Computed values

DFT-PBEsol run on Ti₃CoRh₂ in P4/mmm, tetragonal finished: density of states within about 0.4 eV of the Fermi energy = 1.127 states/eV per atom, maximum local spin moment = 0.636 μB
HSEsol run on CaNiRuGe₂ in I-4m2, tetragonal finished: density of states within about 0.4 eV of the Fermi energy = 0.263 states/eV per atom
BEEF-vdW run on ZrPdZnIn in Imm2, orthorhombic finished: density of states within about 0.4 eV of the Fermi energy = 0.385 states/eV per atom
DFT (LDA) run on Ru2Ni4AlGe5 in I4/mmm finished: density of states within about 0.4 eV of the Fermi energy = 0.418 states/eV per atom
DFT-r2SCAN run on TlPdF₃ in Pm-3m, cubic finished: density of states within about 0.4 eV of the Fermi energy = 0.280 states/eV per atom
WC run on La₄Al₄SeS in C2/m, monoclinic finished: density of states within about 0.4 eV of the Fermi energy = 0.445 states/eV per atom
DFT-r2SCAN run on Co2NiSi3P6 in C2, -2.4% biaxial strain in the (010) plane finished: density of states within about 0.4 eV of the Fermi energy = 0.453 states/eV per atom, elastic strain energy = 8.341 meV atom⁻¹, average in-plane stress (σxx + σyy)/2 (tensile > 0) = -3.438 GPa
DFT (LDA) run on ZrNb2ReS8 in P3m1, -0.8% biaxial strain in the (0001) plane finished: density of states within about 0.4 eV of the Fermi energy = 0.618 states/eV per atom, maximum local spin moment = 0.000 μB
r²SCAN+SOC run on Pt₃MoSe₂Te₆ in P3m1, trigonal finished: density of states within about 0.4 eV of the Fermi energy = 0.459 states/eV per atom
DFT (LDA) run on BaCo₂O₆ in P-31m, trigonal finished: density of states within about 0.4 eV of the Fermi energy = 0.807 states/eV per atom, maximum local spin moment = 0.000 μB
DFT (LDA) run on Cu₂SnGeO₆ in Pmm2, orthorhombic (remark: not the ground state) finished: density of states within about 0.4 eV of the Fermi energy = 0.355 states/eV per atom, spin polarization around the Fermi energy = -14.26 %, maximum local spin moment = 0.272 μB
r²SCAN-L run on AgBrCl in P2/m, monoclinic finished: density of states within about 0.4 eV of the Fermi energy = 0.686 states/eV per atom
r²SCAN+rVV10 run on Zr₃Co₄Ge₄ in Immm, orthorhombic, under biaxial strain of -0.8% in the (001) plane finished: density of states within about 0.4 eV of the Fermi energy = 0.658 states/eV per atom, elastic strain energy = 2.083 meV atom⁻¹, average in-plane stress (σxx + σyy)/2 (tensile > 0) = -3.000 GPa
DFT-HSE06 run on LuIrCoIn in Imm2, orthorhombic finished: density of states within about 0.4 eV of the Fermi energy = 0.281 states/eV per atom
DFT-HSE06 run on Pt₂Fe₅Pd in I4/mmm, tetragonal (remark: doubtful: it relaxed to a cell whose proportions differ from the given one's by over 8%) finished: density of states within about 0.4 eV of the Fermi energy = 0.279 states/eV per atom, spin polarization around the Fermi energy = -26.34 %, Γ-point frequency of the computational cell's topmost phonon branch = 261.3 cm-1, maximum local spin moment = 3.413 μB, mixing energy relative to PtPd₃ and PtFe₃ in the Pm-3m structure = -150.1 meV atom⁻¹
HISS run on FePb₂ in Fmmm, orthorhombic finished: density of states within about 0.4 eV of the Fermi energy = 0.404 states/eV per atom, maximum local spin moment = 3.100 μB
DFT-HSE06 run on PdAuCuIn in P-1, triclinic finished: density of states within about 0.4 eV of the Fermi energy = 0.273 states/eV per atom
DFT-HSE06 run on BaSrLa2Au8 in Immm (remark: doubtful: the cells may differ in a second way, such as a distortion that only some of them made, so their differences needn't come from the stated change) finished: density of states within about 0.4 eV of the Fermi energy = 0.479 states/eV per atom
HSE06+D3(BJ) run on titanium tritelluride in P2₁/m, monoclinic finished: density of states within about 0.4 eV of the Fermi energy = 0.258 states/eV per atom
OFR2 run on BaSrCaFeO₅ in Imm2, orthorhombic finished: density of states within about 0.4 eV of the Fermi energy = 0.287 states/eV per atom, spin polarization around the Fermi energy = -67.76 %
BEEF-vdW run on BaCaSn in P-1 (remark: doubtful: it relaxed to a cell whose proportions differ from the given one's by over 8%) finished: density of states within about 0.4 eV of the Fermi energy = 0.868 states/eV per atom
DFT-PBEsol run on Y2ScN2 in Cm finished: density of states within about 0.4 eV of the Fermi energy = 0.444 states/eV per atom, polycrystalline shear modulus in the Voigt-Reuss-Hill approximation = 57.91 GPa, Young's modulus (Voigt–Reuss–Hill average) = 147.3 GPa, Γ-point frequency of the computational cell's topmost phonon branch = 530.6 cm-1, mixing energy relative to Sc₃N₂ and Y₃N₂ in the P-3m1 structure = 54.48 meV atom⁻¹, polycrystalline Poisson's ratio ν (Hill average) = 0.272
DFT-PBEsol run on Nb9Fe2Ru in C2/m, +2% biaxial strain in the (001) plane, other dimensions held finished: density of states within about 0.4 eV of the Fermi energy = 0.845 states/eV per atom, elastic strain energy = 17.71 meV atom⁻¹, average in-plane stress (σxx + σyy)/2 (tensile > 0) = 8.530 GPa
AM05 run on NiTaO₄ in F222, orthorhombic, cell parameters taken from FeTaO₄ finished: density of states within about 0.4 eV of the Fermi energy = 0.472 states/eV per atom, maximum local spin moment = 0.779 μB
optB86b-vdW run on AuCu₄InSn₂ in Pmm2, orthorhombic finished: density of states within about 0.4 eV of the Fermi energy = 0.413 states/eV per atom
DFT-r2SCAN run on PtAgBi₂ in P-3m1, trigonal finished: density of states within about 0.4 eV of the Fermi energy = 0.350 states/eV per atom
r²SCAN+D3(BJ) run on 1T-silicon ditelluride (remark: doubtful) finished: density of states within about 0.4 eV of the Fermi energy = 0.371 states/eV per atom
rev-vdW-DF2 run on Pb₃CdSn₂Te₆ in Amm2, orthorhombic finished: density of states within about 0.4 eV of the Fermi energy = 0.178 states/eV per atom
MVS run on Co₂Pt₈ZnCd in I4/mmm, tetragonal, external pressure of 10 GPa finished: density of states within about 0.4 eV of the Fermi energy = 0.617 states/eV per atom, spin polarization around the Fermi energy = -46.55 %, maximum local spin moment = 2.220 μB
HSEsol run on ZrTi₂O in Cmmm, orthorhombic finished: density of states within about 0.4 eV of the Fermi energy = 0.391 states/eV per atom
DFT (LDA) run on Si3CSn2 in Imm2 finished: density of states within about 0.4 eV of the Fermi energy = 0.232 states/eV per atom
DFT-r2SCAN run on Ag₂In₃Sn in Fmm2, orthorhombic finished: density of states within about 0.4 eV of the Fermi energy = 0.340 states/eV per atom